First-principles data

Within DFT (r2SCAN), GaCaBa(101) surface in P4/nmm (17.2 Å thick film) is found to have a workfunction of 2.39 eV.

A (001) slab of Cu$_{2}$NiTi (film thickness ca. 10 Å, Miller indices {001} in the underlying tetragonal lattice, Ag substitution at the outermost Cu positions) was studied in DFT (PBEsol), where its workfunction equals 4.36 eV.

Within rMS-RPBEl, Cu$_{5}$Ru(100) surface in C2/m (15.4 Å thick film) is found to have a workfunction of 4.57 eV.

Pt$_{3}$Ti$_{2}$ZrSi$_{3}$(11-20) surface in P3m1 (6.3 Å thick film) was studied in DFT (r2SCAN), where its workfunction equals 4.08 eV.

ZnCoHfSc(110) surface in P4mm (6.7 Å thick film) was studied in DFT (r2SCAN), where its workfunction equals 3.96 eV.

Zn$_{3}$Fe$_{4}$(001) surface in I4/mmm (10.0 Å thick film) was studied in hybrid DFT (HSE06) (remark: doubtful), where its workfunction equals 4.09 eV.

The (101) surface of Sc2FeAl4Ge2 in I4/mmm (7.8 Å film) was studied in r2SCAN+rVV10, where its workfunction equals 4.27 eV.

Within DFT (PBEsol), Al$_{2}$Pd$_{4}$YCa(11-20) surface in P-6m2 (4.3 Å thick film) is found to have a workfunction of 3.77 eV.

A (10-11) slab of Zn$_{2}$Sr (thickness ≈ 14 Å, Ca substituted for the outermost Sr) was studied in hybrid DFT (HSE06), where its workfunction equals 2.91 eV.

Sc$_{2}$C(11-20) surface in P-3m1 (8.2 Å thick film) was studied in DFT (r2SCAN), where its workfunction equals 3.03 eV.

GaNi$_{4}$Ta(010) surface in C2/m (11.7 Å thick film) was studied in DFT (r2SCAN), where its workfunction equals 4.66 eV.

Within DFT (r2SCAN), the (10-10) surface of Mg3Rh2NiIn3 in P-62m (6.5 Å film) is found to have a workfunction of 4.14 eV.

Within MS-B86bl, Al$_{3}$Au$_{2}$RhHf$_{3}$(10-10) surface in P-62m (17.3 Å thick film) is found to have a workfunction of 3.52 eV.

A (001) slab of PtCa$_{2}$As$_{2}$ (roughly 10 angstroms thick, using the ordered phase's crystallographic axes, outermost arsenic atoms replaced by antimony) was studied in SG4, where its workfunction equals 4.51 eV.

The (110) surface of NbMoCr2C2 in P4mm (4.3 Å film) was studied in DFT (r2SCAN), where its workfunction equals 4.32 eV.

Within DFT (r2SCAN), the (10-10) surface of Sc2Co3Al in P63/mmc (13.0 Å film) (remark: doubtful) is found to have a workfunction of 3.52 eV.